First-principles data

pristine surface of amorphous HfO$_{2}$, Hf atom (in Cl3Hf; bonded to 3 Cl, and to 2 O of the surface) of reacted HfCl4 (split into Cl3Hf (on Hf and O) and Cl (on Hf)), surface concentration Γ = 0.84 nm⁻² | HSE06 ΔSCF on r2SCAN+rVV10 geometries (remark: its lab check passed, but had no case like this; one small patch, and a learned potential made the glass; other products may be lower; less sure for a transition metal in a compound) | ΔE$_{B}$(Hf 4f7/2) relative to the substrate line: 0.58 eV